First-principles data

## amorphous In-Ga-Zn oxide (In:Ga:Zn = 3:2:1), Ga atom (bonded to 6 O; to 5 O without the defect; 3.34 Å from the defect) at interstitial H (charge -1; as a hydroxyl; nearest metals Ga at 2.4 Å, Zn at 2.6 Å, In at 2.7 Å, Ga at 2.8 Å and In at 2.9 Å)
DFT (r2SCAN) results
remark: not checked against measurements; a learned potential made the glass; it may ionize in a larger cell; metals trap two of the electrons, and in HSE06 such forms are almost never as stable as charge +1; without the cell's charged background, about 0.2 eV higher per unit of positive charge; with the core hole its sign may differ
initial-state Ga 1s binding-energy shift (relative to its element's mean in the defect-free film): -0.36 eV
initial-state Ga 1s binding-energy shift (relative to the same atom without the defect): -0.18 eV

## amorphous gallium zinc oxide with an atomic Ga:Zn ratio of 5:1, Ga atom (bonded to 4 O; 3.28 Å from the defect) at an O vacancy (charge 0; the missing O was bonded to 3 Ga; nearest metals Ga at 1.6 Å, Ga at 1.6 Å, Ga at 2.3 Å, Ga at 3.3 Å and Ga at 3.7 Å)
DFT (r2SCAN) results
remark: not checked against measurements; a learned potential made the glass; with the core hole its sign may differ
initial-state Ga 1s binding-energy shift (relative to its element's mean in the defect-free film): 0.24 eV
initial-state Ga 1s binding-energy shift (relative to the same atom without the defect): 0.07 eV

## a-InGaZnO (In:Ga:Zn = 1:4:1), Ga atom (bonded to 4 O; 3.35 Å from the defect) at an O vacancy holding one H (charge -1; as H on metal; the missing O was bonded to 1 In and 2 Ga; nearest metals Ga at 1.5 Å, In at 1.6 Å, Ga at 2.3 Å, Ga at 3.3 Å and Zn at 3.6 Å)
DFT (r2SCAN) results
remark: not checked against measurements; a learned potential made the glass; metals trap two of the electrons, and in HSE06 such forms are almost never as stable as charge +1; without the cell's charged background, about 0.2 eV higher per unit of positive charge; with the core hole its sign may differ
initial-state Ga 1s binding-energy shift (relative to its element's mean in the defect-free film): 0.19 eV
initial-state Ga 1s binding-energy shift (relative to the same atom without the defect): -0.11 eV

## InGaZnO4 quenched into the amorphous state at 270 K ps⁻¹, Ga atom (with a share of the trapped electrons; neighbours O at 1.89, 1.93 and 1.98 Å; nearest metal Zn at 2.56 Å; 1.68 Å from the defect) at an O vacancy (charge 0; the missing O was bonded to 1 In, 1 Ga and 2 Zn; nearest metals Zn at 1.7 Å, Zn at 1.7 Å, Ga at 1.7 Å, In at 2.4 Å and In at 3.4 Å)
DFT (r2SCAN) results
remark: not checked against measurements; a learned potential made the glass; includes a lasting rearrangement of the glass; with the core hole its sign may differ
initial-state Ga 1s binding-energy shift (relative to its element's mean in the defect-free film): 0.16 eV
initial-state Ga 1s binding-energy shift (relative to the same atom without the defect): -0.17 eV

## a-InGaZnO (In:Ga:Zn = 2:1:1), Ga atom (neighbours O at 1.88, 1.92, 1.97 and 1.98 Å; H at 1.78 Å; nearest metal Zn at 3.04 Å; 1.78 Å from the defect) at interstitial H (charge -1; as H on metal; nearest metals Ga at 1.8 Å, In at 2.0 Å, Zn at 2.5 Å, In at 3.1 Å and Ga at 3.2 Å)
DFT (r2SCAN) results
remark: not checked against measurements; a learned potential made the glass; usually not the lowest form at this charge; without the cell's charged background, about 0.2 eV higher per unit of positive charge; with the core hole its sign may differ
initial-state Ga 1s binding-energy shift (relative to its element's mean in the defect-free film): 0.18 eV
initial-state Ga 1s binding-energy shift (relative to the same atom without the defect): 0.08 eV

## a-Ga2O3, Ga atom (bonded to 5 O; 2.70 Å from the defect) at an O vacancy (charge +2; the missing O was bonded to 3 Ga; nearest metals Ga at 2.0 Å, Ga at 2.1 Å, Ga at 2.7 Å, Ga at 3.0 Å and Ga at 3.0 Å)
DFT (r2SCAN) results
remark: not checked against measurements; a learned potential made the glass; without the cell's charged background, about 0.2 eV higher per unit of positive charge; with the core hole its sign may differ
initial-state Ga 1s binding-energy shift (relative to its element's mean in the defect-free film): -0.16 eV
initial-state Ga 1s binding-energy shift (relative to the same atom without the defect): 0.38 eV

## amorphous In-Ga-Zn oxide (In:Ga:Zn = 4:2:3), Ga atom (bonded to 4 O; 2.88 Å from the defect) at interstitial H (charge -1; as a hydroxyl; nearest metals In at 2.4 Å, In at 2.5 Å, Ga at 2.9 Å, Ga at 2.9 Å and In at 3.1 Å)
DFT (r2SCAN) results
remark: not checked against measurements; a learned potential made the glass; it may ionize in a larger cell; metals trap two of the electrons, and in HSE06 such forms are almost never as stable as charge +1; includes a lasting rearrangement of the glass; without the cell's charged background, about 0.2 eV higher per unit of positive charge; with the core hole its sign may differ
initial-state Ga 1s binding-energy shift (relative to its element's mean in the defect-free film): -0.12 eV
initial-state Ga 1s binding-energy shift (relative to the same atom without the defect): -0.02 eV

## amorphous In-Ga-Zn oxide (In:Ga:Zn = 4:1:1), Ga atom (neighbours O at 1.83, 1.83, 1.84 and 1.92 Å; nearest metal In at 2.93 Å), defect-free, quenched sample 4
DFT (r2SCAN) results
remark: not checked against measurements; a learned potential made the glass
initial-state Ga 1s binding-energy shift (relative to its element's mean in the defect-free film): 0.15 eV

## amorphous gallium zinc oxide with an atomic Ga:Zn ratio of 1:2, Ga atom (bonded to 5 O; 2.43 Å from the defect) at interstitial H (charge -1; as a hydroxyl; nearest metals Ga at 2.4 Å, Zn at 2.5 Å, Zn at 2.5 Å, Zn at 2.6 Å and Zn at 3.0 Å)
DFT (r2SCAN) results
remark: not checked against measurements; a learned potential made the glass; it may ionize in a larger cell; metals trap two of the electrons, and in HSE06 such forms are almost never as stable as charge +1; without the cell's charged background, about 0.2 eV higher per unit of positive charge; with the core hole its sign may differ
initial-state Ga 1s binding-energy shift (relative to its element's mean in the defect-free film): 0.20 eV
initial-state Ga 1s binding-energy shift (relative to the same atom without the defect): -0.25 eV

## amorphous indium gallium oxide with an atomic In:Ga ratio of 1:2, Ga atom (bonded to 4 O; 2.19 Å from the defect) at an O vacancy (charge +2; the missing O was bonded to 1 In and 2 Ga; nearest metals Ga at 1.8 Å, Ga at 2.2 Å, In at 2.7 Å, Ga at 3.5 Å and Ga at 3.5 Å)
DFT (r2SCAN) results
remark: not checked against measurements; a learned potential made the glass; includes a lasting rearrangement of the glass; without the cell's charged background, about 0.2 eV higher per unit of positive charge; with the core hole its sign may differ
initial-state Ga 1s binding-energy shift (relative to its element's mean in the defect-free film): 0.50 eV
initial-state Ga 1s binding-energy shift (relative to the same atom without the defect): 0.46 eV

## amorphous indium gallium oxide with an atomic In:Ga ratio of 1:5, Ga atom (bonded to 4 O; to 5 O without the defect; 2.34 Å from the defect) at an O vacancy holding two H (charge +2; as one H on metal and a hydroxyl; the missing O was bonded to 1 In and 3 Ga; nearest metals Ga at 1.9 Å, Ga at 2.2 Å, Ga at 2.3 Å, In at 2.5 Å and Ga at 3.6 Å)
DFT (r2SCAN) results
remark: not checked against measurements; a learned potential made the glass; without the cell's charged background, about 0.2 eV higher per unit of positive charge; with the core hole its sign may differ
initial-state Ga 1s binding-energy shift (relative to its element's mean in the defect-free film): 0.71 eV
initial-state Ga 1s binding-energy shift (relative to the same atom without the defect): 0.58 eV

## a-InGaZnO (In:Ga:Zn = 3:1:2), Ga atom (neighbours O at 1.84, 1.85 and 1.87 Å; H at 1.59 Å; nearest metal Ga at 3.08 Å; 1.59 Å from the defect) at an O vacancy holding two H (charge 0; as two H on metals; the missing O was bonded to 2 In and 1 Ga; nearest metals Ga at 1.8 Å, In at 2.1 Å, In at 2.4 Å, Ga at 3.4 Å and Zn at 3.5 Å)
DFT (r2SCAN) results
remark: not checked against measurements; a learned potential made the glass; with the core hole its sign may differ
initial-state Ga 1s binding-energy shift (relative to its element's mean in the defect-free film): 0.55 eV
initial-state Ga 1s binding-energy shift (relative to the same atom without the defect): 0.47 eV